Computed values

Ru3CoNiAl5 (P4mm), neutral Ru vacancy (next to 8 Al, 1 Co and 5 Ru), 40-atom cell, from the pure elements; vdW-DF-cx (remark: doubtful: it includes the strain energy of another functional's geometry); formation energy E_f: 1.4 eV
Ti2WCo3Ge3(010) (No. 38), 5.2 Å film; HSE06 (remark: doubtful: it includes the strain energy of another functional's geometry); E_surf: 2.0 J m-2
Ni5B3 (No. 69), Pt-for-Ni substitution (4-fold site), 1 in 20; HSE06; substitutional energy: 0.9 eV
TaW2Mo3C3 (No. 8), neutral C monovacancy (next to 2 Mo, 2 Ta and 2 W), 27-atom cell, from the pure elements; PBEsol; formation energy E_f: 1.3 eV
K2MnGeF6(10-10) (No. 148), 7.0 Å film; PBEsol; VBM depth below vacuum: 4.2 eV
RuPd3Si4 (No. 6); vdW-DF-cx; average DOS within approximately ±0.4 eV of the Fermi level: 0.276 states/eV per atom
Ir2InGa (No. 123); MACE-MPA-0 (machine-learned potential); average volume per atom: 16 A^3/atom
MgNi2In4 (No. 166); PET-OMat-S (machine-learned potential); average volume per atom: 21 A^3/atom
CuRh2Sn2 (Pmma), neutral Cu-on-Rh antisite (11-fold site), 30-atom cell; r²SCAN; average DOS within approximately ±0.4 eV of the Fermi level: 0.409 states/eV per atom
LaRhGeO(100) (No. 129), 6.2 Å film; PBEsol+DMFT; largest local d moment surviving at long times in the paramagnet: 0.037 μ_B; largest instantaneous d-shell magnetic moment: 1.201 μ_B; quasiparticle mass enhancement factor m*/mb: 1.045
TaAlB (Cmcm), (001) surface, 4.6 Å film; v2-sregTM; computed bandgap energy: 0.0 eV
Co2Al3(001) (No. 139), 14.1 Å film; HISS; net spin moment: 0.3 μ_B/atom
VWMoRu(110) (No. 216), 8.7 Å film; r²SCAN+SOC; average DOS within approximately ±0.2 eV of the Fermi level: 0.855 states/eV per atom
RhPtPd2Ga2(110) (No. 26), 7.2 Å film; HSE06; average DOS within approximately ±0.2 eV of the Fermi level: 0.384 states/eV per atom
InSe3 (No. 1), 2D sheet, 2 layers; optB88-vdW (remark: doubtful); CBM depth below vacuum: 4.2 eV
V3AlC2 (No. 194), N-for-C substitution, 1 in 16; PET-OMat-S (machine-learned potential); substitutional energy: -1.1 eV